r²SCAN+rVV10 run on a-Al2O3 with an OH site density of 7.2 sites/nm², TiCl4 adsorbed, 1.11 nm² periodic slab model (remark: one patch of a glass that a learned potential made; the slab has a lower form) finished: shortest adsorbate–surface Ti–O distance (Ti of the adsorbate, O of the surface) = 2.12 Å, shortest adsorbate–surface Cl–H distance (Cl of the adsorbate, H of the surface) = 2.46 Å, maximum adsorption-induced Ti–Cl bond stretching in the molecule = 6 %, net charge of the adsorbed molecule by Bader charge analysis = -0.14 e